Simulation summary

NH$_{2}$ adsorption complex on hydroxylated m-HfO$_{2}$(-111) (2.3 terminal OH/nm², 2.3 bridging OH/nm², 2.3 H$_{2}$O/nm²), coverage 0.76 per nm², intact | r²SCAN+rVV10 | closest bonding distance of adsorbate N to surface Hf 2.28 Å | largest change in N-H bond length on adsorption -0.008 Å